Computed values

Y8As3S4 in C2/m, no. 12 / r2SCAN meta-GGA / colour CIELAB (L*) 58 / colour CIELAB (a*) 7 / colour CIELAB (b*) 4 / colour CIELAB (C*) 9
Ag6AuZn2 in C2/m / r2SCAN meta-GGA / colour CIELAB (L*) 94 / colour CIELAB (a*) -2 / colour CIELAB (b*) 10 / colour CIELAB (C*) 10
GaY4N3 in P6_3/mmc, no. 194 / r2SCAN meta-GGA / colour CIELAB (L*) 61 / colour CIELAB (a*) 7 / colour CIELAB (b*) 3 / colour CIELAB (C*) 7
Al3ZnBa in I4mm, no. 107 / r2SCAN meta-GGA / colour CIELAB (L*) 80 / colour CIELAB (a*) 1 / colour CIELAB (b*) -2 / colour CIELAB (C*) 2
Ag5Sb in C2/m, no. 12 / r2SCAN meta-GGA / colour CIELAB (L*) 85 / colour CIELAB (a*) 1 / colour CIELAB (b*) -2 / colour CIELAB (C*) 2
IrGe2 in Pnnm / r2SCAN meta-GGA / colour CIELAB (L*) 70 / colour CIELAB (a*) -1 / colour CIELAB (b*) -1 / colour CIELAB (C*) 1
Ba2PdPt4Ga3 in P-4m2 / r2SCAN meta-GGA / colour CIELAB (L*) 76 / colour CIELAB (a*) 4 / colour CIELAB (b*) 1 / colour CIELAB (C*) 5
Al3Rh2MnTi3 in P-62m, no. 189 / r2SCAN meta-GGA / colour CIELAB (L*) 80 / colour CIELAB (a*) -1 / colour CIELAB (b*) 4 / colour CIELAB (C*) 5
CuRhSrSb2 in P4/nmm, no. 129 / r2SCAN meta-GGA / colour CIELAB (L*) 65 / colour CIELAB (a*) 16 / colour CIELAB (b*) 8 / colour CIELAB (C*) 18
Au6Sc2Y in C2/m, no. 12 / r2SCAN meta-GGA / colour CIELAB (L*) 76 / colour CIELAB (a*) 0.00 / colour CIELAB (b*) 2 / colour CIELAB (C*) 2
PtRh2Sb in P4/mmm, no. 123 / r2SCAN meta-GGA / colour CIELAB (L*) 85 / colour CIELAB (a*) -1 / colour CIELAB (b*) 2 / colour CIELAB (C*) 2
AlY4S3 in Cmmm, no. 65 / r2SCAN meta-GGA / colour CIELAB (L*) 70 / colour CIELAB (a*) 3 / colour CIELAB (b*) 5 / colour CIELAB (C*) 6
NiHf2S4 in Fd-3m / r2SCAN meta-GGA / colour CIELAB (L*) 62 / colour CIELAB (a*) 14 / colour CIELAB (b*) 6 / colour CIELAB (C*) 15
ordered BaGa1.5Al0.5 in Fmmm, no. 69 / r2SCAN meta-GGA / colour CIELAB (L*) 63 / colour CIELAB (a*) -2 / colour CIELAB (b*) -17 / colour CIELAB (C*) 17
Sn8Cu2Pt in C2/m, no. 12 / r2SCAN meta-GGA / colour CIELAB (L*) 86 / colour CIELAB (a*) 0.00 / colour CIELAB (b*) 1 / colour CIELAB (C*) 1
WTaO6 in Fm-3m, no. 225 / r2SCAN meta-GGA / colour CIELAB (L*) 48 / colour CIELAB (a*) 1 / colour CIELAB (b*) -15 / colour CIELAB (C*) 15
AgZrSc in C2/m, no. 12 / r2SCAN meta-GGA / colour CIELAB (L*) 81 / colour CIELAB (a*) 1 / colour CIELAB (b*) 1 / colour CIELAB (C*) 2
Pt5Pd4Sc4 in I4/m, no. 87 / r2SCAN meta-GGA / colour CIELAB (L*) 77 / colour CIELAB (a*) 1 / colour CIELAB (b*) 2 / colour CIELAB (C*) 2
Au2SrBa2 in P4/mbm, no. 127 / r2SCAN meta-GGA / colour CIELAB (L*) 85 / colour CIELAB (a*) -3 / colour CIELAB (b*) 8 / colour CIELAB (C*) 9
Al8YBa3 in R3m, no. 160 / r2SCAN meta-GGA / colour CIELAB (L*) 81 / colour CIELAB (a*) 0.00 / colour CIELAB (b*) 2 / colour CIELAB (C*) 2
Ga4Ni2LaCa in Amm2, no. 38 / r2SCAN meta-GGA / colour CIELAB (L*) 75 / colour CIELAB (a*) 1 / colour CIELAB (b*) -1 / colour CIELAB (C*) 2
Pd3MgCa4 in I4/mcm, no. 140 / r2SCAN meta-GGA / colour CIELAB (L*) 81 / colour CIELAB (a*) 1 / colour CIELAB (b*) 12 / colour CIELAB (C*) 12
Zn5AgSr6 in Cmmm, no. 65 / r2SCAN meta-GGA / colour CIELAB (L*) 79 / colour CIELAB (a*) -1 / colour CIELAB (b*) 2 / colour CIELAB (C*) 2
AlPtSr in P4/nmm, no. 129 / r2SCAN meta-GGA / colour CIELAB (L*) 84 / colour CIELAB (a*) -2 / colour CIELAB (b*) 7 / colour CIELAB (C*) 7
Zn2PdCo in P4/mmm, no. 123 / r2SCAN meta-GGA / colour CIELAB (L*) 77 / colour CIELAB (a*) 1 / colour CIELAB (b*) 6 / colour CIELAB (C*) 6
Al3ZnCa3 in C2/m, no. 12 / r2SCAN meta-GGA / colour CIELAB (L*) 81 / colour CIELAB (a*) 3 / colour CIELAB (b*) 5 / colour CIELAB (C*) 5
AlB2-type CrB2 in P6/mmm / r2SCAN meta-GGA / colour CIELAB (L*) 77 / colour CIELAB (a*) 2 / colour CIELAB (b*) 4 / colour CIELAB (C*) 5
CaRuGa4 in Pmma / r2SCAN meta-GGA / colour CIELAB (L*) 76 / colour CIELAB (a*) -2 / colour CIELAB (b*) -3 / colour CIELAB (C*) 4
Co4Fe3Mn in Im-3m, no. 229 / r2SCAN meta-GGA / colour CIELAB (L*) 78 / colour CIELAB (a*) 3 / colour CIELAB (b*) 0.00 / colour CIELAB (C*) 3
Zr8C3As2N3 in P-3m1 / r2SCAN meta-GGA / colour CIELAB (L*) 76 / colour CIELAB (a*) 5 / colour CIELAB (b*) 13 / colour CIELAB (C*) 14
YLaTe2 in R-3m, no. 166 / r2SCAN+rVV10 / colour CIELAB (L*) 55 / colour CIELAB (a*) 16 / colour CIELAB (b*) 26 / colour CIELAB (C*) 31
In2Au2CuMgY3 in Amm2, no. 38 / r2SCAN meta-GGA / colour CIELAB (L*) 79 / colour CIELAB (a*) 3 / colour CIELAB (b*) 4 / colour CIELAB (C*) 5